Computed values

product complex (PC) for the abstraction WBr5(g) + SiH3(g) → WBr4(g) + SiH3Br(g), triplet state by ωB97M-V//ωB97X-D3(BJ) (remark: not checked against measurements; strong spin-orbit coupling is left out) -> 298 K enthalpy referenced to the isolated reactants -249.6 kJ/mol
gas-phase electron-impact dissociative ionization CH2SiH3 + e⁻ → H⁺ + SiH2CH2 + 2e⁻, parent molecule: silylmethyl radical by B2GP-PLYP-D3(BJ)//ωB97X-D3(BJ) (remark: not checked against measurements) -> thermodynamic threshold energy at 0 K 15.94 eV
Ga-Sb bond-breaking step in wet etching of GaSb (modeled by the GaCl2(H2O)-SbH2 cluster) by liquid water, model with 3 extra explicit waters, bond hydrolysis in pure water by ωB97M-V/C-PCM//B3LYP-D4 (remark: this method missed its lab check; includes the metal's uptake of water; the metal may hold too few waters) -> ΔG(separated reactants → reactant complex) at 25 °C -7.4 kJ/mol, Gibbs energy at 25 °C of the hydrogen-transfer transition state TS1 with respect to the infinitely separated reactants 101.3 kJ/mol, G_rel of the intermediate (bond retained, no new ligand but H₂O on the metal, T = 25 °C, isolated reactants as zero) 82.8 kJ/mol, ΔG of TS2 vs. separated reactants (Ga–Sb cleavage, 25 °C) 75.2 kJ/mol, free energy of the product complex with respect to the isolated reactants at 25 °C 16.3 kJ/mol
the second transition state in the aqueous cleavage of the Si-N bond of Si(OH)3-NHCH3 (a cluster model of SiCN) by HF with H3O⁺, 3 further explicit waters, etchant at 1 mol/L, its parts already together, associative path; at this point: Si-N breaks and H transfer by B3LYP-D4/C-PCM -> internuclear distance of the scissile Si–N bond to the leaving group 2.852 angstrom, imaginary-mode frequency νi (magnitude) 67 cm-1
anatase TiO2 (I41/amd), Be-on-Ti substitution (BeTi), growth conditions chosen to minimise the dopant's formation energy, chemical potentials of -4.85 eV (Be) and -7.8 eV (Ti) referenced to the elements by r²SCAN with HSE06 band edges (remark: not checked against measurements) -> formation energy at the VBM for charge state +4 -0.61 eV, formation energy at the VBM for charge state +3 0.46 eV, formation energy at the VBM for charge state +2 1.48 eV, formation energy at the VBM for charge state +1 2.47 eV, formation energy at the VBM for charge state -2 6.84 eV
Si dangling bond bonded to two Si atoms and one Ge atom near the interface of a HfO2/SiO2 gate stack on strained Si0.5Ge0.5(001), Si0.5Ge0.5 at the in-plane lattice constant of Si, 0.6 Å into the Si0.5Ge0.5 from interface 4, the lower (001) face of Si0.5Ge0.5 against SiO2, total charge 0, reaction: Si• + H2 → Si-H + H by LC-ωPBE (remark: one path at one site in one model; the released atom ends up bonded, not free; more than one step, with one saddle converged; the same calculation in HSE06 missed its lab check) -> Ea (forward) 1.04 eV
beta-Si3N4, C-on-Si substitution complexed with a C-on-Si substitution (CSi–CSi), charge +1, spin 1/2, about Cs symmetry, nucleus: C with 4 N at 1.46 to 1.53 Å, part of the defect, 1.46 Å from the atom with the most spin by r²SCAN on HSE06 geometries (remark: in a test radical the isotropic part was over 25% off the all-electron value) -> isotropic HFCC for ¹³C -30.1 MHz, ¹³C anisotropic hyperfine parameter b (A∥ = a + 2b) 1.93 MHz
the reaction Al(CH3)2* + ScCl3* → Al(CH3)2Cl* + ScCl2* on Al/Sc-terminated Al3Sc(111) by optB88-vdW//rev-vdW-DF2 (remark: the same calculation in rev-vdW-DF2 missed its lab check; the saddle is only one stage's, and another may be higher; DFT didn't follow the whole path) -> energy barrier measured from the isolated adsorbed reactants 1.05 eV